Computed values

compound; case; method; remark; shift of the onset of the O K-edge absorption (relative to the same atom without the defect) [eV]; shift of the centroid of the O K-edge absorption (relative to the same atom without the defect) [eV]
am-Ga2O3; "O atom (neighbours Ga at 1.81 Å (which has 4 O), Ga at 1.82 Å (4 O), Ga at 1.92 Å (3 O); 3.01 Å from the defect) at an O vacancy (charge 0; the missing O was bonded to 3 Ga; nearest metals Ga at 1.6 Å, Ga at 1.6 Å, Ga at 2.7 Å, Ga at 3.1 Å and Ga at 3.6 Å)"; r²SCAN with half a core hole; "such values missed their lab check; a learned potential made the glass"; 0.16; 0.08
low-density non-crystalline InGaZnO4 (mass density 5.24 g/cm³); "O atom (neighbours Ga at 1.84 Å (which has 4 O), Ga at 1.97 Å (5 O), Zn at 2.03 Å (5 O), In at 2.64 Å (5 O); 2.25 Å from the defect) at an O vacancy (charge +2; the missing O was bonded to 1 In and 2 Ga; nearest metals Ga at 2.0 Å, In at 2.6 Å, Zn at 2.8 Å, Ga at 2.8 Å and Ga at 3.2 Å)"; r²SCAN with half a core hole; "such values missed their lab check; a learned potential made the glass; includes a lasting rearrangement of the glass"; -0.14; -0.26